DFT results

ThRhP (P6₃/mmc, #194); r2SCAN; volume: 20 Å³/atom